Simulation summary

1. Zr$_3$CdO (space group #63), (021)-oriented surface: DFT-r2SCAN surface energy 1.6 J/m²
2. Ba$_2$Mg$_3$Si$_4$ (space group #12), (114)-oriented surface: DFT-r2SCAN surface energy 0.8 J/m²
3. CsMoO$_2$F$_3$ (space group #74), (001)-oriented surface: DFT-r2SCAN surface energy 0.1 J/m²
4. Bi2Ru2O7 (space group Fd-3m), (111) surface: DFT-PBEsol surface energy 1.0 J/m²
5. HoZnIn5 (space group P4/mmm), (113) surface: r2SCAN+rVV10 surface energy 0.8 J/m²
6. double perovskite Sr$_2$ScSbO$_6$ (space group #14), (10$\bar{1}$)-oriented surface: DFT-r2SCAN surface energy 1.5 J/m²
7. Pt$_5$B$_2$ (space group #12), (001)-oriented surface: DFT-r2SCAN surface energy 1.2 J/m²
8. CaAu (space group #63), (010)-oriented surface: r2SCAN+rVV10 surface energy 0.8 J/m²
9. TlEr$_3$Te$_2$ (space group #71), (001)-oriented surface: r2SCAN+rVV10 surface energy 0.9 J/m²
10. TlTeF$_5$ (space group #62), (001)-oriented surface: r2SCAN+rVV10 surface energy 0.2 J/m²
11. Ca$_2$AlNbO$_6$ (space group #14), (10$\bar{1}$)-oriented surface: DFT-r2SCAN surface energy 1.5 J/m²
12. Nb$_2$Si (space group #140), (332)-oriented surface: DFT-r2SCAN surface energy 2.6 J/m²